harmonic transition-state theory on optB88-vdW//rev-vdW-DF2 run on decomposition of surface-bound MoO₂Cl₂ to surface-bound MoO₂Cl and Cl on Mo(110) with 7.1 coadsorbed CO per nm², cell cross-section 1.12 nm^2 (remark: the same calculation in rev-vdW-DF2 missed its lab check on clean surfaces' barriers; it may split as it lands; may be too fast, as any rise to the separated fragments isn't counted) finished: log10(kf/s⁻¹) at 200 °C = 11.6, log10(kf/s⁻¹) at 300 °C = 11.8, log10(kf/s⁻¹) at 400 °C = 11.9
harmonic transition-state theory on r2SCAN+rVV10//rev-vdW-DF2 run on reaction Ti(N(CH3)2)2Cl2* → Ti(N(CH3)2)Cl2* + N(CH3)2* on Al-terminated Al3Ti(110) precovered with 17.1 H per nm², cell cross-section 1.4 nm^2 (remark: the same calculation in rev-vdW-DF2 missed its lab check on clean surfaces' barriers; the layer rearranges into a higher form than its reference, and a lower one may exist; the search may have missed a lower arrangement of the layer; may be too fast, as any rise to the separated fragments isn't counted) finished: log10(kf/s⁻¹) at 200 °C = 6.4, log10(kf/s⁻¹) at 300 °C = 7.6, log10(kf/s⁻¹) at 400 °C = 8.5, log10(reaction probability per collision from the gas) at 300 °C, site blocking by the layer ignored = -0.1
harmonic transition-state theory on RPBE//rev-vdW-DF2 run on CH₃CH₂OH* dissociation to CH₃CH₂O* and H* on the Ir(111) surface with 1.9 preadsorbed EtCp ligands per nm², cell cross-section 1.61 nm^2 finished: log10(kf/s⁻¹) at 200 °C = 1.1, log10(kf/s⁻¹) at 300 °C = 2.9, log10(kf/s⁻¹) at 400 °C = 4.1, base-10 logarithm of the per-site reverse rate constant in s⁻¹ at 300 °C and unit coverages = 6.7
harmonic transition-state theory on rev-vdW-DF2 run on elementary step cyclo[CCCHCHCHCH]* → cyclo[CCCCHCHCH]* + H* on the Rh(100) surface (remark: this method missed its lab check on barriers) finished: log10(kf/s⁻¹) at 200 °C = -1.6, log10(kf/s⁻¹) at 300 °C = 1.1, log10(kf/s⁻¹) at 400 °C = 2.9, base-10 logarithm of the per-site reverse rate constant in s⁻¹ at 300 °C and unit coverages = 9.5
harmonic transition-state theory on r2SCAN+rVV10//rev-vdW-DF2 run on reaction Sc(N(CH3)2)* + H* → Sc* + HN(CH3)2* on Sc/Si-terminated ScSi(010) (axes c < a < b) (remark: the same calculation in rev-vdW-DF2 missed its lab check on barriers; the saddle is only one stage's, and another may be higher; DFT didn't follow the whole path) finished: base-10 logarithm of the per-site forward rate constant in s⁻¹ at 200 °C and unit coverages = -8.5, base-10 logarithm of the per-site forward rate constant in s⁻¹ at 300 °C and unit coverages = -4.8, base-10 logarithm of the per-site forward rate constant in s⁻¹ at 400 °C and unit coverages = -2.1, base-10 logarithm of the per-site reverse rate constant in s⁻¹ at 300 °C and unit coverages = 8.7
harmonic transition-state theory on optB88-vdW//rev-vdW-DF2 run on Ru(acac)3* + H* → Ru(acac)2* + Hacac* step on ruthenium (101̄1), Hacac: acetylacetone (enol), acac: acetylacetonate (remark: the same calculation in rev-vdW-DF2 missed its lab check on barriers; close to its periodic image, so may depend on the cell's size; the saddle is only one stage's, and another may be higher; the barrier may be far too high, as the path may not begin at the reactant's lowest pose; DFT didn't follow the whole path) finished: base-10 logarithm of the per-site forward rate constant in s⁻¹ at 200 °C and unit coverages = -2.3, base-10 logarithm of the per-site forward rate constant in s⁻¹ at 300 °C and unit coverages = 0.4, base-10 logarithm of the per-site forward rate constant in s⁻¹ at 400 °C and unit coverages = 2.4, base-10 logarithm of the per-site reverse rate constant in s⁻¹ at 300 °C and unit coverages = 2.6
harmonic transition-state theory on optB88-vdW//rev-vdW-DF2 run on reaction Si3H8* → SiH3SiH2* + SiH3* on Si-terminated PtSi(011) (axes b < a < c) precovered with 3.8 CH3 per nm², cell cross-section 1.58 nm^2 (remark: the same calculation in rev-vdW-DF2 missed its lab check on clean surfaces' barriers) finished: log10(kf/s⁻¹) at 200 °C = 4.7, log10(kf/s⁻¹) at 300 °C = 5.9, log10(kf/s⁻¹) at 400 °C = 6.7, base-10 logarithm of the per-site reverse rate constant in s⁻¹ at 300 °C and unit coverages = -5.8, log10(reaction probability per collision from the gas) at 300 °C, site blocking by the layer ignored = -4.9
harmonic transition-state theory on r2SCAN+rVV10//rev-vdW-DF2 run on elementary step SiI₂OCH(CH₃)₂* → SiIOCH(CH₃)₂* + I* over the silicon-terminated (021) facet of C49-phase TiSi₂ (axis convention a < c < b) (remark: the same calculation in rev-vdW-DF2 missed its lab check on barriers; the saddle is mainly another motion than the bond's breaking) finished: log10(kf/s⁻¹) at 200 °C = 10.4, log10(kf/s⁻¹) at 300 °C = 10.7, log10(kf/s⁻¹) at 400 °C = 10.9, base-10 logarithm of the per-site reverse rate constant in s⁻¹ at 300 °C and unit coverages = 3.2
harmonic transition-state theory on r2SCAN+rVV10//rev-vdW-DF2 run on reaction AlH3(N(CH3)3)* → AlH3* + N(CH3)3* on Al-terminated θ-CuAl2(001) precovered with 21.9 Cu per nm², cell cross-section 1.46 nm^2 (remark: the same calculation in rev-vdW-DF2 missed its lab check on clean surfaces' barriers; the surface itself rearranges; the layer rearranges into a lower form than its reference; an adsorbed state may be short-lived; it may split as it lands; the layer has a lower arrangement that the search missed; counts from the reactant's rearranged layer; the layer is metastable; may be too fast, as any rise to the separated fragments isn't counted) finished: log10(kf/s⁻¹) at 200 °C = 5.2, log10(kf/s⁻¹) at 300 °C = 6.6, log10(kf/s⁻¹) at 400 °C = 7.6
harmonic transition-state theory on rev-vdW-DF2 run on Cl* + H₂O* → OH* + HCl* on Al-terminated NiAl(100) (remark: this method missed its lab check on barriers; freeing the products takes more than this barrier; a lower minimum lies just before the saddle; no saddle, and the path may rise further; a reactant or product has no intact minimum) finished: base-10 logarithm of the per-site forward rate constant in s⁻¹ at 200 °C and unit coverages = 5.0, base-10 logarithm of the per-site forward rate constant in s⁻¹ at 300 °C and unit coverages = 6.4, base-10 logarithm of the per-site forward rate constant in s⁻¹ at 400 °C and unit coverages = 7.4
harmonic transition-state theory on RPBE//rev-vdW-DF2 run on the reaction CH3CHCH3* → CH3CCH3* + H* on Mo/Si-terminated tetragonal MoSi2(110) finished: log10(kf/s⁻¹) at 200 °C = 5.9, log10(kf/s⁻¹) at 300 °C = 7.2, log10(kf/s⁻¹) at 400 °C = 8.0, base-10 logarithm of the per-site reverse rate constant in s⁻¹ at 300 °C and unit coverages = 8.7
harmonic transition-state theory on optB88-vdW//rev-vdW-DF2 run on reaction Cu(Me-amd)* + H* → Cu* + HMe-amd* on Al/Cu-terminated η2-CuAl(001) (axes b < c < a), HMe-amd: N,N'-dimethylacetamidine, Me-amd: N,N'-dimethylacetamidinate (remark: the same calculation in rev-vdW-DF2 missed its lab check on barriers; the saddle is only one stage's, and another may be higher; DFT didn't follow the whole path) finished: base-10 logarithm of the per-site forward rate constant in s⁻¹ at 200 °C and unit coverages = -4.0, base-10 logarithm of the per-site forward rate constant in s⁻¹ at 300 °C and unit coverages = -1.2, base-10 logarithm of the per-site forward rate constant in s⁻¹ at 400 °C and unit coverages = 0.8, base-10 logarithm of the per-site reverse rate constant in s⁻¹ at 300 °C and unit coverages = 1.2